Task: estimate the r2SCAN+rVV10 result for a periodic (110) heterostructure of alternating B1-phase SrO and BaO layers (2:2 cation layers per repeat, no external stress) (remark: not checked against measurements).
Answer: energy relative to 0.5 rock-salt SrO + 0.5 rock-salt BaO 44.4 meV per formula unit